First-principles data

r²SCAN predicts that an In atom (bonded to 6 O; to 5 O without the defect; 2.70 Å from the defect) at interstitial H (charge +1; as a hydroxyl; nearest metals In at 2.6 Å, In at 2.6 Å, In at 2.6 Å, In at 2.7 Å and Zn at 2.8 Å) in amorphous indium zinc oxide with an atomic In:Zn ratio of 2:1 (remark: such values missed their lab check, which had only other elements; a learned potential made the glass; includes a lasting rearrangement of the glass) has a quadrupole coupling constant C_Q of ¹¹⁵In of 261 MHz and an EFG tensor asymmetry of 0.41.

r2SCAN+rVV10 predicts that the reaction Nb-O + HF → Nb-F + H-O of one molecule with one Nb-O bond in Nb2O5 with an amorphous structure (attack at the Nb of one NbO5 unit, 1.88 Å bond picked for low final-state energy, leaving O shared by 2 Nb with a bridging angle of 99°) (remark: a learned potential made the glass; other bonds change too; the molecule splits at another bond first; the attacked bond doesn't fully break) has a zero-point energy correction to the reaction energy (relative to the free gas and the empty glass) of 0.11 eV.

one-shot HSE06 on r2SCAN+rVV10 orbitals and geometries predicts that a free-standing (001) slab of polar orthorhombic (Pca21) Hf0.5Zr0.5O2 with 6 cation layers (polar axis c, Hf and Zr in alternate planes, 1×2 cell, with 2 × (OH⁻ added on the positive face and H⁺ added on the negative face), doped with 1 Y for Hf and 1 interstitial H per 53 Å² cell, dopants in the outermost cation layer at the polarization's negative face) (remark: the same calculation in r2SCAN+rVV10 missed its lab check) has an Y segregation energy relative to the slab centre (negative if favourable) of -1.610 eV per Y.

r2SCAN-D4//ωB97X-D3(BJ) gives the homogeneous gas-phase protolytic reaction between W(NH2)3Cl3 and NH3 producing W(NH2)4Cl2 and HCl (remark: the same calculation in ωB97M-V missed its lab check on activation energies) an enthalpy change at 298 K from the separated reactants to the singlet activated complex of step 2 of 2 of 30.5 kJ mol⁻¹.